trigonal Sn₃Ge₂Si₇ (P3m1), +2% biaxial strain in the (11-20) plane | PBEsol | V/N 24.5 Å3/atom
rhombohedral Al₂Cu₄Co (R3̄m) | PBEsol | total magnetic moment per atom 0.09 μ_B/atom
Mo5Ru (C2/m) | MACE-MPA-0 (machine-learned potential) | V/N 15.7 Å3/atom
rhombohedral GaRh₄Ge₃ (R3) | SevenNet-l3i5 (machine-learned potential) | heat of formation -0.57 eV per atom